First-principles data

Crystal  Symmetry  Case  Method  Remark  Net p spin on the atom (in its PAW sphere) [electrons]
θ-alumina  C2/m  Ga_Al-Vac_O pair, charge +1, spin 1/2, on the Al site with 4 O at a mean 1.77 Å and the O site with 3 Al at a mean 1.83 Å, about Cs symmetry, nucleus: O with 3 Al at 1.77 to 1.89 Å, 3.39 Å from the atom with the most spin, mean of 2 alike  HSE06  this charge is never the stable one  0.008
zircon-type hafnium silicate  -  Al_Si-F_O pair, charge +1, spin 1/2, about C1 symmetry, nucleus: O with 1 Si at 1.63 Å and 2 Hf at 2.11 to 2.32 Å, 2.79 Å from the atom with the most spin  HSE06  -  0.031
wurtzite AlN  P63mc  Ge on Al's site next to a vacancy of N, charge +1, spin 1/2, about Cs symmetry, nucleus: N with 3 Al at 1.90 to 1.92 Å and 1 Ge at 1.93 Å, 1.93 Å from the atom with the most spin, mean of 2 alike  HSE06  -  0.032
monoclinic hafnium oxide  P2_1/c  F_O-In_Hf pair, charge -1, spin 1/2, on the O site with 3 Hf at a mean 2.08 Å, about C1 symmetry, nucleus: O with 3 Hf at 2.11 to 2.20 Å and 1 In at 2.29 Å, 2.29 Å from the atom with the most spin  HSE06  this charge is never the stable one  0.013
zircon-type ZrSiO4  -  La_Zr-Y_Zr pair, charge 0, spin 1, about C1 symmetry, nucleus: O with 1 Si at 1.62 Å, 1 Zr at 2.17 Å and 1 Y at 2.62 Å, 6.99 Å from the atom with the most spin  HSE06  the defect's images may have set the spin's place  0.415
h-boron nitride  -  B_N-B_N pair, at the measured lattice, charge +1, spin 1/2, about Cs symmetry, nucleus: N with 3 B at 1.45 Å, 3.56 Å from the atom with the most spin, mean of 2 alike  HSE06  -  0.021
argutite (germanium dioxide)  -  Al_Ge-Si_Ge pair, charge 0, spin 1/2, about Cs symmetry, nucleus: O with 1 Si at 1.94 Å, 1 Al at 2.01 Å and 1 Ge at 2.02 Å, with the most spin  HSE06  -  0.654
wurtzite gallium nitride  P6_3mc  Cd_Ga-Zn_Ga pair, charge 0, spin 1, about C1 symmetry, nucleus: N with 3 Ga at 1.94 to 1.95 Å and 1 Cd at 2.23 Å, 3.57 Å from the atom with the most spin  HSE06  -  0.340
cubic yttrium oxide  Ia-3  point defect Zr_Y, charge 0, spin 1/2, on the Y site with 6 O at a mean 2.28 Å, about C3 symmetry, nucleus: O with 1 Zr at 2.17 Å and 3 Y at 2.26 to 2.32 Å, 2.17 Å from the atom with the most spin, mean of 3 alike  HSE06  -  0.010
beta-Ga2O3  C2/m  Li on Ga's site next to a vacancy of O, charge +1, spin 1/2, on the Ga site with 4 O at a mean 1.84 Å and the O site with 3 Ga at a mean 1.91 Å, about C1 symmetry, nucleus: O with 3 Ga at 1.86 to 2.01 Å, 2.53 Å from the atom with the most spin  HSE06  -  0.116
monoclinic zirconia  -  Ca_Zr-Vac_O pair, charge +1, spin 1/2, on the O site with 3 Zr at a mean 2.09 Å, about C1 symmetry, nucleus: O with 4 Zr at 2.15 to 2.27 Å, 2.73 Å from the atom with the most spin  HSE06  this charge is never the stable one  0.018
low quartz (silica)  -  Mg_Si-Mg_Si pair, charge -1, spin 1/2, about C1 symmetry, nucleus: O with 1 O at 1.32 Å and 1 Mg at 2.25 Å, part of the defect and with the most spin  HSE06  -  0.578